The band of the Si-O stretch of OH bonded to Si (mixed with the motion of the slab's own bonds; 4 modes per cell) on α-cristobalite SiO2(101) with OSi(CH3)3 and OH surface densities of 2.4 and 2.4 nm⁻², respectively (1.6 nm² cell) was studied in PBEsol (remark: not checked against measurements; one of several forms of this termination; rough, from few k-points), where its infrared band strength per cell, summed over the two in-plane axes equals 280 km/mol.
Within r2SCAN+rVV10, the band of the C-C stretch of CH bonded to C and Si (one mode per cell) at the reacting site after the step C2H2(g) → C2H2* (at the two atoms of one dimer (bare Si and bare Si)) on otherwise hydrogen-saturated 2×1 silicon (001) surface (2.4 nm² cell) (remark: not checked against measurements; this method's intensities are noisy on Si and Ge, and weak ones by twofold or more; the product may have lower forms) is found to have a surface-normal component of the infrared intensity per cell of 0.0 km/mol.
Within rev-vdW-DF2, the band of the Mo-O stretch of O bonded to Al and Mo (one mode per cell) at the reacting site after the step O-H* + MoF6 → O-MoF5* + HF on hydroxyl-covered (0001) face of alpha-Al2O3 with 15.3 bridged OH groups/nm² (1.4 nm² cell) (remark: not checked against measurements; the product may have lower forms) is found to have a surface-normal component of the infrared intensity per cell of 150 km/mol.
Within PBEsol, the band of the C-H stretch of CH3 bonded to N (mixed with the symmetric C-H stretch of CH2 bonded to C and N; the 4th highest in wavenumber of 4 such; 2 modes per cell) at the reacting site after the step N-H* + Hf(NEtMe)4 → N-Hf(NEtMe)3* + HNEtMe on β-Si3N4(0001) with 6.0 NH2/nm² and 6.0 NH/nm² (1.5 nm² cell) (remark: not checked against measurements; the product may have lower forms; rough, from few k-points) is found to have an infrared band strength per cell, summed over the two in-plane axes of 300 km/mol.